{"formula": "gas-phase dissociation Mg(OH)(OtBu) → Mg(OH) + OtBu", "xc": "r2SCAN-D4//ωB97X-D3(BJ)", "remark": "not checked against measurements", "ΔE_diss(0 K) [eV]": 3.87}
{"formula": "Mo(110) (bare) vs. AlN(0001) (top Al atoms: 75% NH2, 25% NH3)", "case": "initial uptake of MoO2Cl2 after the inhibitor butanal (100 Pa; a layer with a one-molecule gap in each cell wherever it stays), precursor partial pressure 10 Pa", "xc": "transition-state theory on rev-vdW-DF2//r2SCAN+rVV10 (no better than guessing on published processes)", "remark": "this method missed its lab check on sticking probabilities; first steps on ideal surfaces, not a film's selectivity; the limits are for a further step that takes 1 s or no time; this approach missed its lab check on selectivity; uptake on AlN is rough; uptake on Mo(110) is rough", "lower limit of the common logarithm of the Mo(110)-to-AlN uptake-rate ratio at 250 °C": 3.9, "lower limit of the common logarithm of the Mo(110)-to-AlN uptake-rate ratio at 400 °C": 4.3, "lower limit of the common logarithm of the Mo(110)-to-AlN uptake-rate ratio at 550 °C": 2.7, "upper limit of log10 of the uptake rate on Mo(110) over that on AlN at 250 °C": 7.1, "upper limit of log10 of the uptake rate on Mo(110) over that on AlN at 400 °C": 6.8, "upper limit of log10 of the uptake rate on Mo(110) over that on AlN at 550 °C": 6.6}
{"formula": "defect complex of an oxygen vacancy and an added hydrogen atom near the a-Al2O3/a-In3GaZn2O8 heterointerface", "case": "0.4 Å into the a-Al2O3 from interface 2", "xc": "HISS", "remark": "one site in one model; a metastable level in HSE06; the passivant doesn't stay bonded at the defect; includes a wider rearrangement of the stack; the same calculation in HSE06 missed its lab check", "E(+2/+1) − EV, with EV of amorphous In3GaZn2O8 [eV]": 1.84}
{"formula": "monoclinic hafnium oxide", "sg": "#14", "case": "C_O defect, oxygen site having 4 hafnium neighbours, mean distance 2.20 Å, excess of spin-up over spin-down worth 1 μB at charge -1 and 0 μB at charge -2", "xc": "r2SCAN + one-dimensional multiphonon theory with HSE06 coupling", "remark": "one charge is never the lowest (negative U); the host also self-traps holes; from an extrapolated curve; other routes probably dominate; such values missed their lab check badly, and real capture can be far faster", "direct MPE hole capture cross section at 300 K (initial charge -2) [cm²]": 4.7e-21}